DFT results

CaCoSi4O10 (space group Ccce), at 300 K by r²SCAN+U → phonon frequency below which 50% of the heat is carried for a grain size of 100 nm 125 cm⁻¹, phonon frequency below which 90% of the heat is carried for a grain size of 100 nm 525 cm⁻¹
Gd2O14S2Te2Zn (space group P-1, #2), 300 K by r²SCAN → phonon frequency below which 90% of the heat is carried for a grain size of 100 nm 192 cm⁻¹
LiH2C5O4 (space group P-1, #2), 300 K by r²SCAN → phonon frequency below which 90% of the heat is carried for a grain size of 100 nm 336 cm⁻¹
C16H6O10Ti2 (space group I4122, #98), 300 K by r²SCAN+rVV10 → phonon frequency below which 90% of the heat is carried for a grain size of 100 nm 420 cm⁻¹
Na3O3Sb (space group I-43m, #217), 300 K by r²SCAN → phonon frequency below which 50% of the heat is carried for a grain size of 100 nm 48 cm⁻¹, phonon frequency below which 90% of the heat is carried for a grain size of 100 nm 134 cm⁻¹
BaC4O4 (barium squarate) (space group I4/mcm, #140), 600 K by r²SCAN → phonon frequency below which 90% of the heat is carried for a grain size of 100 nm 226 cm⁻¹
B3Ca4DyO10 (space group Cm, #8), 300 K by r²SCAN → phonon frequency below which 50% of the heat is carried for a grain size of 100 nm 90 cm⁻¹, phonon frequency below which 90% of the heat is carried for a grain size of 100 nm 287 cm⁻¹
Cu2V2O7 (copper pyrovanadate) (space group Fdd2, #43), 300 K by r²SCAN → phonon frequency below which 50% of the heat is carried for a grain size of 100 nm 85 cm⁻¹, phonon frequency below which 90% of the heat is carried for a grain size of 100 nm 278 cm⁻¹
CsPO2S (space group P-1), at 300 K by r²SCAN+rVV10 → phonon frequency below which 90% of the heat is carried for a grain size of 100 nm 423 cm⁻¹
AgO6P2 (space group Cmcm, #63), 600 K by r²SCAN → phonon frequency below which 50% of the heat is carried for a grain size of 100 nm 138 cm⁻¹, phonon frequency below which 90% of the heat is carried for a grain size of 100 nm 550 cm⁻¹
double perovskite Sr2AlTaO6 (space group Fm-3m), at 600 K by r²SCAN → phonon frequency below which 50% of the heat is carried for a grain size of 100 nm 169 cm⁻¹, phonon frequency below which 90% of the heat is carried for a grain size of 100 nm 402 cm⁻¹
AsBBaO5 (space group P3121, #152), 300 K by r²SCAN → phonon frequency below which 50% of the heat is carried for a grain size of 100 nm 109 cm⁻¹
NbO12P4 (space group C2/c, #15), 600 K by r²SCAN → phonon frequency below which 50% of the heat is carried for a grain size of 100 nm 62 cm⁻¹, phonon frequency below which 90% of the heat is carried for a grain size of 100 nm 962 cm⁻¹
BIN2Sr2 (space group P21/m, #11), 600 K by r²SCAN → phonon frequency below which 90% of the heat is carried for a grain size of 100 nm 135 cm⁻¹
Na2SrV4O12 (space group P4/nbm), at 300 K by r²SCAN → phonon frequency below which 90% of the heat is carried for a grain size of 100 nm 309 cm⁻¹
K2CaSi2O5(CO3) (space group P6322), at 300 K by r²SCAN → phonon frequency below which 50% of the heat is carried for a grain size of 100 nm 141 cm⁻¹
calcium metaborate(I), 300 K by r²SCAN → phonon frequency below which 50% of the heat is carried for a grain size of 100 nm 235 cm⁻¹
quadruple perovskite Cu3Fe4O12Tb, 300 K by r²SCAN+U → phonon frequency below which 50% of the heat is carried for a grain size of 100 nm 122 cm⁻¹, phonon frequency below which 90% of the heat is carried for a grain size of 100 nm 374 cm⁻¹
Cu2CoF6 (space group Cc), at 300 K by r²SCAN+U → phonon frequency below which 50% of the heat is carried for a grain size of 100 nm 58 cm⁻¹, phonon frequency below which 90% of the heat is carried for a grain size of 100 nm 312 cm⁻¹
Ca3Cr2O12Si3 (space group Ia-3d, #230), 300 K by r²SCAN+U → phonon frequency below which 50% of the heat is carried for a grain size of 100 nm 113 cm⁻¹, phonon frequency below which 90% of the heat is carried for a grain size of 100 nm 264 cm⁻¹
alpha-cadmium sulfate, 300 K by r²SCAN → phonon frequency below which 90% of the heat is carried for a grain size of 100 nm 158 cm⁻¹
NASICON-type rubidium zirconium phosphate, 300 K by r²SCAN → phonon frequency below which 90% of the heat is carried for a grain size of 100 nm 303 cm⁻¹
HgO7P2Pd (space group C2/c, #15), 300 K by r²SCAN → phonon frequency below which 90% of the heat is carried for a grain size of 100 nm 306 cm⁻¹
Al2Bi2O7Sr (space group R32, #155), 300 K by r²SCAN → phonon frequency below which 90% of the heat is carried for a grain size of 100 nm 240 cm⁻¹
FeGa2O12P3 (space group C2, #5), 300 K by r²SCAN+U → phonon frequency below which 90% of the heat is carried for a grain size of 100 nm 145 cm⁻¹
CrO8RbS2 (space group P-3, #147), 600 K by r²SCAN+U → phonon frequency below which 50% of the heat is carried for a grain size of 100 nm 110 cm⁻¹, phonon frequency below which 90% of the heat is carried for a grain size of 100 nm 1131 cm⁻¹